Calculated properties

Task: estimate the r²SCAN+rVV10 result for an isolated Mg adatom on Ru(0001).
Answer: distance to the nearest Ru atom (at its lowest site) 2.66 Å, height above the clean surface's outermost atom (at its lowest site) 2.12 Å, Bader charge (at its lowest site) 1.23 e and magnitude of its Hirshfeld spin moment (at its lowest site) 0.00 μB

Q: What does ωB97X-D3(BJ) give for gaseous MoO(OSiH2OSiH2OH)Cl3?
A: The dipole moment is 3.49 D.

Task: estimate the harmonic transition-state theory on rev-vdW-DF2 result for scission of SiClF* into SiCl* and F* on Si-terminated MnP-type RhSi(011) (cell axes ordered b < a < c) (remark: this method missed its lab check on barriers).
Answer: log10 of the forward rate constant in s⁻¹ (200 °C) 8.0, log10 of the forward rate constant in s⁻¹ (300 °C) 8.8, log10 of the forward rate constant in s⁻¹ (400 °C) 9.4 and log10 of the backward rate constant in s⁻¹ (300 °C, per site at unit coverages) 8.8

Task: estimate the PBE0-D3(BJ)//ωB97X-D3(BJ) result for the gas-phase dissociative electron attachment e⁻ + TaCl5(SMe2) → TaCl4(SMe2) + Cl⁻ (remark: not checked against measurements).
Answer: thermochemical threshold energy at 0 K 0.09 eV

Task: estimate the rev-vdW-DF2 result for Ge-substituted ScSi(010) (Sc-terminated, one Sc → Ge, site depth 4.8 Å) (axes c < a < b) (remark: this method missed its lab check on pure metals; run without spin, though it may be magnetic).
Answer: substitution energy (Ge taken from solid Ge, Sc returned to solid Sc) 3.13 eV

Q: What does GGA-PBEsol give for tetragonal HfO2 (P42/nmc) with cation sites 3.12% occupied by Si and O sites 3.12% vacant, uncompensated (fully relaxed, single Hf31SiO62 SQS) (remark: the same calculation in r2SCAN+rVV10 missed its lab check)?
A: The energy relative to the polar Pca21 phase is 35.6 meV per formula unit.

Q: What does PBEsol on HSE06 geometries give for interstitial Fe in monoclinic HfO2 [P21/c] (charge +3, spin 3/2, about Ci symmetry, nucleus: Hf with 7 O at 2.03 to 2.23 Å, 3.01 Å from the atom with the most spin, mean of 2 alike) (remark: hardly checked against measurements for such a metal; the isotropic part lacks core polarization)?
A: The isotropic ¹⁷⁷Hf hyperfine coupling a is 5.81 MHz and the axial ¹⁷⁷Hf hyperfine coupling b (A∥ = a + 2b) is 0.56 MHz.

Task: estimate the a mean-field microkinetic model on optB88-vdW//rev-vdW-DF2 (worse than guessing on published processes) result for the Al3Ti film grown by thermal ALD from sequential TiCl4 and Al(CH3)3 exposures, in that order, on Al-terminated Al3Ti(110) (doses: 10 Pa for 2 s then 100 Pa for 10 s, with 5 s purges) (remark: this model missed its lab check; saturation is unsure, as dense layers rebuild the surface; no growth of Al3Ti, with solid TiC favoured; that may be false, as this functional puts deposition too far uphill).
Answer: net Al growth per cycle (100 °C) 0.00 atoms/nm², net Ti growth per cycle (100 °C) 0.00 atoms/nm², net Al growth per cycle (200 °C) 0.00 atoms/nm² and net Ti growth per cycle (200 °C) 0.00 atoms/nm²

Q: What does r²SCAN + T-matrix and Boltzmann transport give for a vacancy on N's site in wurtzite GaN [P63mc] (charge +3, no free-carrier scattering, 1e20 defects/cm³, averaged over directions) (remark: this method missed its lab check on dopants that give free carriers; the defect's scattering is probably a little low; a lower structure may have been missed; this charge state may not be the stable one)?
A: The lattice thermal conductivity at 200 K is 130 W/(m K), the lattice thermal conductivity at 400 K is 75.4 W/(m K) and the lattice thermal conductivity at 600 K is 56.1 W/(m K).

Task: estimate the PW6B95-D3(BJ)//ωB97X-D3(BJ) result for the gas-phase protolysis Ir(MeCp)(cod) + CH3OH → Ir(CH3O)(cod) + MeCpH (MeCpH: 1-methylcyclopentadiene, cod: 1,5-cyclooctadiene) (remark: the same calculation in ωB97M-V missed its lab check on activation energies; the saddle lies below the separated products; part of the path wasn't followed, so the barrier may be higher).
Answer: activation enthalpy at 298 K (from separated reactants, singlet path) 110.6 kJ/mol

Task: estimate the r²SCAN result for an O atom (bonded to 1 In, 1 Ga and 1 Zn; 3.97 Å from the defect) at an O vacancy holding one H (charge +1; as H on metal; the missing O was bonded to 2 In and 1 Zn; nearest metals Zn at 2.1 Å, In at 2.1 Å, In at 2.1 Å, Ga at 3.0 Å and Zn at 3.5 Å) in a-InGaZnO4 model prepared by cooling at 3 K/ps (remark: not checked against measurements; a learned potential made the glass; without the cell's charged background, about 0.2 eV higher per unit of positive charge; with the core hole its sign may differ).
Answer: initial-state O 1s binding-energy shift (relative to its element's mean in the defect-free film) -0.41 eV and initial-state O 1s binding-energy shift (relative to the same atom without the defect) -0.08 eV

Q: What does HISS give for O vacancy with added H near the amorphous Al2O3/amorphous InGa3Zn2O8 interface (d_int = 1.2 Å (in a-Al2O3, from interface #1)) (remark: one site in one model; not checked against measurements)?
A: The binding energy (positive if bound) relative to a free H atom (charge 0 before and after) is 1.39 eV and the binding energy (positive if bound) relative to a free H atom (Fermi level at the CBM of amorphous InGa3Zn2O8) is 2.96 eV.

Task: estimate the PBE0-D3(BJ)//ωB97X-D3(BJ) result for the gas-phase DI channel e⁻ + MnF4 → 2e⁻ + MnF3⁺ + F (remark: not checked against measurements).
Answer: thermochemical threshold energy at 0 K 14.00 eV

Task: estimate the r²SCAN-D4//ωB97X-D3(BJ) result for the gas-phase dissociative ionization e⁻ + TiMeCl2 → TiMeCl⁺ + Cl + 2 e⁻ (remark: not checked against measurements).
Answer: thermochemical threshold energy at 0 K 12.19 eV

Task: estimate the ωB97M-V/SMD//B3LYP-D4 with 12 explicit outer waters and a learned potential's vibrations result for the aqueous conversion of [Mn(C2H7NO)(H2O)4]²⁺ (octahedral, sextet, ligand bound by 1 alcohol OH and 1 amine N, protonated at coordinated alcohol O) to [Mn(C2H7NO)(H2O)5]²⁺ (octahedral, sextet, ligand bound by 1 amine N, protonated at alcohol O) (balanced by liquid water; ligand, in any protonation state: ethanolamine) (remark: not checked against measurements; unsure by about 10 kJ/mol; a structure keeps a stray imaginary mode).
Answer: standard Gibbs energy change at 25 °C 16.0 kJ/mol

Q: What does ωB97M-V/SMD//B3LYP-D4 with 12 explicit outer waters give for the aqueous ligand substitution [MoCl(OH)3(H2O)2] + H⁺ + Cl⁻ → [MoOCl2(H2O)3] + H2O (remark: not checked against measurements, and ωB97M-V/SMD's mean absolute error on binding constants is 1.8 log units)?
A: The log10 of the equilibrium constant at 25 °C is 4.1 and the standard Gibbs energy of reaction at 25 °C is -23.3 kJ/mol.

Q: What does DFT-LDA give for tetragonal (P42/nmc) HfO2 co-doped with 6.25 at.% Al and 6.25 at.% P (cation basis) (fully relaxed, single Hf28Al2P2O64 SQS) (remark: not checked against measurements; the tetragonal cell is distorted, and is tetragonal only on average)?
A: The shortest edge of the pseudocubic cell is 4.973 Å, the middle edge of the pseudocubic cell is 5.006 Å and the longest edge of the pseudocubic cell is 5.121 Å.

Q: What does PBE0-D3(BJ)//ωB97X-D3(BJ) give for the gas-phase dissociative ionization e⁻ + butyrolactone → C4H5O2 (SMILES O=C1[CH]CCO1) + H⁺ + 2 e⁻ (parent molecule: γ-butyrolactone)?
A: The thermochemical threshold energy at 0 K is 17.48 eV.

Task: estimate the r²SCAN+rVV10//rev-vdW-DF2 result for the reaction of adsorbed AlF with adsorbed H to give adsorbed Al and adsorbed HF on the Al/Ni-terminated (110) surface of NiAl (remark: the same calculation in rev-vdW-DF2 missed its lab check; no saddle was found on the path; the top lies below the separated reactants or products).
Answer: energy of the proposed path's top above the separately adsorbed reactants 2.68 eV

Task: estimate the transition-state theory on rev-vdW-DF2//r²SCAN+rVV10 result for the reaction WF6 → WF5* + F* at a full inhibitor layer of acetic acid (bound by AcOH + OH* → C2H3O2* + H2O; 3.4 per nm²) on OH-terminated amorphous SiO2 (4.1 OH nm⁻²) (surface cell area 1.45 nm², p = 10 Pa) (remark: not checked against measurements; one patch of a glass that a learned potential made; other bonds change too; the product can fall back, so it assumes a further step that takes 1 s; the slab has a lower form; with estimated vibrations).
Answer: log10 of the net rate per site in s⁻¹, ignoring competing reactions (250 °C) -13.5, log10 of the net rate per site in s⁻¹, ignoring competing reactions (400 °C) -13.7 and log10 of the net rate per site in s⁻¹, ignoring competing reactions (550 °C) -13.8

Q: What does RPBE ΔSCF on r²SCAN+rVV10 geometries give for a surface Cu atom (bonded to H and 9 Cu; level with the adsorbate-free surface's top heavy atom; one of 3 alike) beside reacted SiH3(NiPr2) (split into C6H16NSi (on Cu) and H (on Cu)) on bare (111)-oriented copper surface (adsorption density 1.14 nm⁻²) (remark: its lab check passed, but had no case like this; other products may be lower)?
A: The core-level Cu 2p3/2 binding energy (from the Fermi level, calibrated to one measured line) is 932.71 eV and the core-level Cu 2p3/2 binding-energy shift (relative to the substrate's own line) is -0.10 eV.

Q: What does DD-PBE0 on HSE06 geometries give for the O_i-O_i associate in 4H-SiC (4H polytype, charge +1, spin 1/2, about Cs symmetry, nucleus: O with 1 C at 1.39 Å and 2 Si at 1.70 to 1.71 Å, part of the defect, 1.39 Å from the atom with the most spin) (remark: this charge is never the stable one)?
A: The isotropic ¹⁷O hyperfine coupling a is -15.5 MHz, the axial ¹⁷O hyperfine coupling b (A∥ = a + 2b) is -5.96 MHz, the quadrupole coupling eQVzz/h of ¹⁷O is 9.31 MHz and the net spin on the atom (in its Voronoi cell) is 0.038 electrons.

Q: What does DD-r²SCAN give for As_Ga in zinc blende GaAs [F-43m] (M_tot = 1 μ_B at q = +1, M_tot = 0 μ_B at q = 0) (remark: this level is far from its measurements; such values missed their lab check)?
A: The vertical emission energy if radiative (electron capture at charge +1) is 0.41 eV, the vertical photoionization energy (electron release from charge 0) is 0.65 eV, the vertical emission energy if radiative (hole capture at charge 0) is 0.70 eV and the vertical photoionization energy (hole release from charge +1) is 0.94 eV.

Task: estimate the r²SCAN+rVV10 on r²SCAN geometries result for an extra La atom in methyl-doped organosilicate glass (SiCOH) at one CH3 to three Si (charge state +1, E_F at midgap, averaged over the lowest-energy site of each cell) (remark: not checked against measurements; the glass is a bond-switching model).
Answer: solution energy (against bulk La) -1.45 eV and solution energy (against a free La atom) -5.66 eV